N2H4* + Cl* -> NH2NH* + HCl* on Rh (100) was studied in harmonic transition-state theory on rev-vdW-DF2 (remark: this method missed its lab check on barriers; only an estimate, as no saddle converged; a reactant or product has no intact minimum), where its log10 of the forward rate constant in site⁻¹ s⁻¹ at 200 °C and unit coverages equals -3.3, its log10 of the forward rate constant in site⁻¹ s⁻¹ at 300 °C and unit coverages equals -0.5 and its log10 of the forward rate constant in site⁻¹ s⁻¹ at 400 °C and unit coverages equals 1.5.
Within harmonic transition-state theory on RPBE//rev-vdW-DF2, the elementary step WO2(C2H5)Cl* + * → WO2Cl* + C2H5* on W(110) is found to have a log10 of the forward rate coefficient in s⁻¹ at 200 °C of 4.2, a log10 of the forward rate coefficient in s⁻¹ at 300 °C of 5.7, a log10 of the forward rate coefficient in s⁻¹ at 400 °C of 6.7 and a log10 of the reverse rate constant in s⁻¹ at 300 °C, per site at unit coverages of 4.2.
the reaction SiIN(CH3)2* → SiN(CH3)2* + I* on Si-terminated Mo5Si3(110) was studied in harmonic transition-state theory on rev-vdW-DF2 (remark: this method missed its lab check on barriers), where its log10 of the forward rate coefficient in s⁻¹ at 200 °C equals 11.0, its log10 of the forward rate coefficient in s⁻¹ at 300 °C equals 11.3, its log10 of the forward rate coefficient in s⁻¹ at 400 °C equals 11.6 and its log10 of the reverse rate constant in s⁻¹ at 300 °C, per site at unit coverages equals 4.1.
Within harmonic transition-state theory on r2SCAN+rVV10//rev-vdW-DF2, the elementary step (CH3)2NNH2* → CH3N(CH2)NH2* + H* on NH-covered Ru(0001) with 9.8 preadsorbed NH per nm² (1.02 nm² of surface per periodic cell) (remark: the same calculation in rev-vdW-DF2 missed its lab check on clean surfaces' barriers; the layer rearranges into a higher form than its reference, and a lower one may exist; may be too fast, as any rise to the separated fragments isn't counted) is found to have a log10 of the forward rate coefficient in s⁻¹ at 200 °C of 3.7, a log10 of the forward rate coefficient in s⁻¹ at 300 °C of 5.0, a log10 of the forward rate coefficient in s⁻¹ at 400 °C of 5.9 and a common logarithm of the reaction probability per surface collision from the gas phase at 300 °C, layer blocking not included of -5.3.
SiBr2I* dissociation into SiBr2* + I* on ScSi(010) (Sc/Si termination, c < a < b setting) was studied in harmonic transition-state theory on rev-vdW-DF2 (remark: this method missed its lab check on barriers; the saddle is mainly another motion than the bond's breaking; further bonds break past the saddle), where its log10 of the forward rate coefficient in s⁻¹ at 200 °C equals 11.5, its log10 of the forward rate coefficient in s⁻¹ at 300 °C equals 11.7, its log10 of the forward rate coefficient in s⁻¹ at 400 °C equals 11.9 and its log10 of the reverse rate constant in s⁻¹ at 300 °C, per site at unit coverages equals -0.1.
Within harmonic transition-state theory on RPBE//rev-vdW-DF2, the reaction Ni(CH3CH(CH2)NCHCHNCH(CH3)CH3)(iPr-dad)* → Ni(iPr-dad)* + CH3CH(CH2)NCHCHNCH(CH3)CH3* on Al-terminated NiAl(100) (iPr-dad: 1,4-diisopropyl-1,4-diazabutadiene) (remark: the saddle has no imaginary mode on a rigid slab; DFT didn't follow the whole path) is found to have a log10 of the forward rate coefficient in s⁻¹ at 200 °C of 3.9, a log10 of the forward rate coefficient in s⁻¹ at 300 °C of 5.4, a log10 of the forward rate coefficient in s⁻¹ at 400 °C of 6.5 and a log10 of the reverse rate constant in s⁻¹ at 300 °C, per site at unit coverages of -9.7.
Within harmonic transition-state theory on r2SCAN+rVV10//rev-vdW-DF2, the reaction Ir(hfac)(CO)2* → Ir(CO)2* + hfac* on Ir(111) precovered with 5.0 O per nm² (1.61 nm² cell, hfac: hexafluoroacetylacetonate) (remark: the same calculation in rev-vdW-DF2 missed its lab check on clean surfaces' barriers; the barrier may be far too high, as the path may not begin at the reactant's lowest pose; DFT didn't follow the whole path; may be too fast, as any rise to the separated fragments isn't counted) is found to have a log10 of the forward rate coefficient in s⁻¹ at 200 °C of 0.3, a log10 of the forward rate coefficient in s⁻¹ at 300 °C of 2.4, a log10 of the forward rate coefficient in s⁻¹ at 400 °C of 3.9 and a common logarithm of the reaction probability per surface collision from the gas phase at 300 °C, layer blocking not included of 0.0.
the reaction HfH(cyclo[CCHCHCHCH])Cp(NH)Cl* → HfH(cyclo[CCHCHCHCH])(NH)Cl* + (Cp)* on Hf/N-terminated HfN(100) was studied in harmonic transition-state theory on rev-vdW-DF2 (remark: this method missed its lab check on barriers), where its log10 of the forward rate coefficient in s⁻¹ at 200 °C equals -3.0, its log10 of the forward rate coefficient in s⁻¹ at 300 °C equals -0.2, its log10 of the forward rate coefficient in s⁻¹ at 400 °C equals 1.7 and its log10 of the reverse rate constant in s⁻¹ at 300 °C, per site at unit coverages equals -1.6.
Within harmonic transition-state theory on r2SCAN+rVV10//rev-vdW-DF2, the reaction NiCl2* + Si* → NiCl* + SiCl* on Ni/Si-terminated NiSi(111) precovered with 2.6 Si per nm² (1.16 nm² cell) (remark: the same calculation in rev-vdW-DF2 missed its lab check on clean surfaces' barriers; it may split as it lands; may be too fast, as any rise to the separated fragments isn't counted) is found to have a log10 of the forward rate constant in site⁻¹ s⁻¹ at 200 °C and unit coverages of 7.8, a log10 of the forward rate constant in site⁻¹ s⁻¹ at 300 °C and unit coverages of 8.7 and a log10 of the forward rate constant in site⁻¹ s⁻¹ at 400 °C and unit coverages of 9.2.
the reaction MoH2Cp2* → MoH2(Cp)* + (Cp)* on Mo/Si-terminated tetragonal MoSi2(110) was studied in harmonic transition-state theory on r2SCAN+rVV10//rev-vdW-DF2 (remark: the same calculation in rev-vdW-DF2 missed its lab check on barriers), where its log10 of the forward rate coefficient in s⁻¹ at 200 °C equals 9.6, its log10 of the forward rate coefficient in s⁻¹ at 300 °C equals 10.2, its log10 of the forward rate coefficient in s⁻¹ at 400 °C equals 10.6, its log10 of the reverse rate constant in s⁻¹ at 300 °C, per site at unit coverages equals 8.1 and its log10 of the reaction probability per incident gas molecule at 300 °C equals 0.0.
the reaction Ru(dmbd)(CO)3* → Ru(CH3C(CH2)C(CH2)CH2)(CO)3* + H* on Al-terminated RuAl(100) precovered with 1.9 CH3CH(CH2)CH3 per nm² (1.61 nm² cell, dmbd: 2,3-dimethylbutadiene) was studied in harmonic transition-state theory on rev-vdW-DF2 (remark: this method missed its lab check on clean surfaces' barriers; DFT didn't follow the whole path; may be too fast, as any rise to the separated fragments isn't counted), where its log10 of the forward rate coefficient in s⁻¹ at 200 °C equals 0.2, its log10 of the forward rate coefficient in s⁻¹ at 300 °C equals 2.2 and its log10 of the forward rate coefficient in s⁻¹ at 400 °C equals 3.6.
Within harmonic transition-state theory on optB88-vdW//rev-vdW-DF2, the reaction SiH(CH3)3* → SiH(CH3)2* + CH3* on Mo(110) precovered with 4.5 N(CH3)2 per nm² (1.12 nm² cell) (remark: the same calculation in rev-vdW-DF2 missed its lab check on clean surfaces' barriers; the layer rearranges into a higher form than its reference, and a lower one may exist; the barrier may be too low, as DFT didn't follow the whole path; may be too fast, as any rise to the separated fragments isn't counted) is found to have a log10 of the forward rate coefficient in s⁻¹ at 200 °C of -8.5, a log10 of the forward rate coefficient in s⁻¹ at 300 °C of -4.9, a log10 of the forward rate coefficient in s⁻¹ at 400 °C of -2.4 and a common logarithm of the reaction probability per surface collision from the gas phase at 300 °C, layer blocking not included of -16.7.
Within harmonic transition-state theory on RPBE//rev-vdW-DF2, the surface reaction SiCl3N(C(CH3)(NCH3))(CH3)(ads) → SiCl2N(C(CH3)(NCH3))(CH3)(ads) + Cl(ads) on CoSi2(110) (Co/Si termination) (remark: a lower, chelated state may have been missed; the saddle is mainly another motion than the bond's breaking; the reactant is unbound in this method, so this means little) is found to have a log10 of the forward rate coefficient in s⁻¹ at 200 °C of -1.2, a log10 of the forward rate coefficient in s⁻¹ at 300 °C of 1.0 and a log10 of the forward rate coefficient in s⁻¹ at 400 °C of 2.5.
Within harmonic transition-state theory on r2SCAN+rVV10//rev-vdW-DF2, the reaction Al(C2H5)(dmap)* → Al(C2H5)* + dmap* on Al/Cu-terminated η2-CuAl(001) (axes b < c < a) (dmap: 1-dimethylamino-2-propoxide) (remark: the same calculation in rev-vdW-DF2 missed its lab check on barriers; DFT didn't follow the whole path) is found to have a log10 of the forward rate coefficient in s⁻¹ at 200 °C of 1.7, a log10 of the forward rate coefficient in s⁻¹ at 300 °C of 3.6, a log10 of the forward rate coefficient in s⁻¹ at 400 °C of 5.0 and a log10 of the reverse rate constant in s⁻¹ at 300 °C, per site at unit coverages of 8.1.
the reaction Al(CH3)2Cl* → Al(CH3)Cl* + CH3* on Al/Sc-terminated Al3Sc(111) precovered with 2.5 (MeCp) per nm² (2.03 nm² cell) was studied in harmonic transition-state theory on RPBE//rev-vdW-DF2 (remark: the surface itself rearranges; the layer rearranges into a higher form than its reference, and a lower one may exist; may include a further rebuilding of the surface; may be too fast, as any rise to the separated fragments isn't counted; the reactant is unbound in this method, so this means little), where its log10 of the forward rate coefficient in s⁻¹ at 200 °C equals 6.0, its log10 of the forward rate coefficient in s⁻¹ at 300 °C equals 7.1 and its log10 of the forward rate coefficient in s⁻¹ at 400 °C equals 7.9.
Within harmonic transition-state theory on r2SCAN+rVV10//rev-vdW-DF2, the surface step Al(CH3)3* + Ti(CH3)Cl3* → Al(CH3)3Cl* + Ti(CH3)Cl2* on the aluminum-terminated (110) face of Al3Ti (remark: the same calculation in rev-vdW-DF2 missed its lab check on barriers; the program warned about an electronic state; only an estimate, as no saddle converged; further bonds break past the saddle) is found to have a log10 of the forward rate constant in site⁻¹ s⁻¹ at 200 °C and unit coverages of -1.9, a log10 of the forward rate constant in site⁻¹ s⁻¹ at 300 °C and unit coverages of 0.8 and a log10 of the forward rate constant in site⁻¹ s⁻¹ at 400 °C and unit coverages of 2.8.